Computed values

crystal	symmetry	theory	plasma frequency [eV]	rms Fermi velocity [×10⁵ m/s]	resistivity times mean free path [×10⁻¹⁶ Ω m²]	lowest plasma frequency [eV]	highest plasma frequency [eV]	resistivity times mean free path along best axis [×10⁻¹⁶ Ω m²]
orthorhombic B4 Mn2 V1	Immm, No. 71	r2SCAN meta-GGA	3.95	4.40	14.5	3.48	4.18	12.3